Calculated properties

1. glassy WO3, reaction W-O + NH3 → W-NH2 + H-O of one molecule with one W-O bond, at the transition state for a single 1.83 Å bond picked because its product lies low, with 6 O on the attacked W and 2 W on the leaving O at 112° to the bond: r²SCAN+rVV10 (remark: a learned potential made the glass; other bonds change too; its cells are open ones, with large voids; the attacked bond doesn't fully break) Bader charge on W at the site of attack 3.02 e, q_Bader(leaving O) -1.19 e, QTAIM charge of the molecule's N atom -1.29 e, partial charge (Bader) on the transferred H 0.62 e